Crystal & Space group & System & Method & Remark & Result \\
\hline
CoSn3Te & #4 & - & r2SCAN+rVV10 & - & second-order elastic constant C25 -0.2 GPa \\
NaAg5F8 & #5 & - & r2SCAN shifted to the HSE06 gap & - & optical absorption coefficient for vertical transitions at a wavelength of 589 nm 43 per μm \\
Ba2Rh & #186 & - & r2SCAN+rVV10 & - & plasma frequency 2.14 eV; root-mean-square Fermi velocity 3.95 ×10⁵ m/s; ρ·λ 43.9 ×10⁻¹⁶ Ω m²; smallest intraband plasma frequency 1.52 eV; plasma frequency along the direction where it is highest 2.39 eV; product of bulk resistivity and mean free path (ρ_0λ) along the optimal axis 36.2 ×10⁻¹⁶ Ω m² \\
Sr5Ti2N6 & C2/c & interstitial Sr, in the growth that favours it most & r2SCAN with HSE06 band edges & further charges may be stable & energy of defect formation with the Fermi level at the gap centre 0.49 eV \\